{"compound": "Sr3Ta2O7", "space_group": "Cmcm", "method": "r2SCAN meta-GGA", "computed band gap [eV]": 0.00}
{"compound": "NaHf2Ta4Bi2", "space_group": "Amm2", "system": "(001) surface", "method": "r2SCAN meta-GGA", "remark": "on the Na side of (001), nearest to Na", "barrier to splitting gaseous H2 in r2SCAN [eV]": 1.45, "energy of H2's fragments side by side in r2SCAN [eV]": 0.02, "transition-state energy for splitting H2 in r2SCAN [eV]": 1.45}
{"compound": "CaHg2O2", "space_group": "C2/m", "method": "HSE06 hybrid DFT", "computed least direct gap [eV]": 2.71}
{"compound": "rock salt vanadium carbide", "system": "(100) slab", "method": "DFT (PBEsol)", "work function [eV]": 4.33, "measured": "VC (Fm-3m): work function 3.85 eV (298 K)"}
{"compound": "NbPd2", "space_group": "I4/mmm", "system": "(001) slab", "method": "r2SCAN meta-GGA", "work function [eV]": 5.02}
{"compound": "RuIr", "space_group": "P-6m2", "system": "(0001) slab", "method": "r2SCAN meta-GGA", "surface energy [J/m²]": 2.70}
{"compound": "Pt3SnBi2", "space_group": "P63/mmc", "system": "compare: mixture", "method": "DFT (PBEsol)", "volume in PBEsol [Å³ per atom]": 21.78, "formation energy in PBEsol [eV per atom]": -0.348}
{"compound": "SrPbF4", "space_group": "P4/mmm", "method": "r2SCAN+rVV10", "bulk modulus [GPa]": 79}
{"compound": "Rb3LiHf11Te24", "space_group": "P-1", "system": "(001) slab", "method": "r2SCAN+rVV10", "surface energy [J/m²]": 0.12}
{"compound": "Y2Al25N27", "space_group": "P3m1", "method": "HSE06 hybrid DFT", "computed least direct gap [eV]": 1.31, "computed band gap with spin-orbit coupling [eV]": 0.81}
{"compound": "Y4C5", "space_group": "Pbam", "system": "(201) slab", "method": "r2SCAN+rVV10", "work function [eV]": 2.52}
{"compound": "La3WO6Cl3", "space_group": "P63/m", "method": "r2SCAN+rVV10", "formation energy [eV per atom]": -3.29}
{"compound": "TiV47Ga15BC16", "space_group": "P1", "system": "(10-1) surface", "method": "r2SCAN meta-GGA", "surface energy [J/m²]": 2.26}
{"compound": "Ba2PdGe", "space_group": "P21/m", "method": "DFT (PBEsol)", "magnetic moment [μB per atom]": 0.00}
{"compound": "Lu4Co6NiGa", "space_group": "R-3m", "method": "r2SCAN meta-GGA", "volume [Å³ per atom]": 15.2}
{"compound": "MoSi2O7", "space_group": "P2/c", "method": "r2SCAN+U+rVV10", "magnetic moment [μB per atom]": 0.00}
{"compound": "orthorhombic SiSe2", "space_group": "Ibam", "method": "HSE06 hybrid DFT", "computed least direct gap [eV]": 2.86, "computed band gap with spin-orbit coupling [eV]": 2.63, "measured": "SiSe2 (phase not stated): band gap 2.4 eV"}
{"compound": "SrGeO2(OH)2", "space_group": "Fdd2", "method": "r2SCAN meta-GGA", "magnetic moment [μB per atom]": 0.00}
{"compound": "Zr34Mo2O37", "space_group": "Amm2", "method": "r2SCAN meta-GGA", "volume [Å³ per atom]": 12.7}
{"compound": "Rh7CuGe8", "space_group": "Pm", "method": "r2SCAN meta-GGA", "magnetic moment [μB per atom]": 0.00}
{"compound": "Fe5As2Te2", "space_group": "P42/m", "method": "r2SCAN meta-GGA", "formation energy [eV per atom]": -0.01}
{"compound": "Ti6PtCd", "space_group": "Pm-3", "method": "r2SCAN meta-GGA", "bulk modulus [GPa]": 132}
{"compound": "SrTe2O7", "space_group": "P2/c", "method": "HSE06 hybrid DFT", "computed band gap [eV]": 3.49}
{"compound": "Pd7Te3", "space_group": "C2/m", "system": "(20-1) slab", "method": "r2SCAN meta-GGA", "remark": "perhaps lowered by a distortion", "surface energy [J/m²]": 0.45}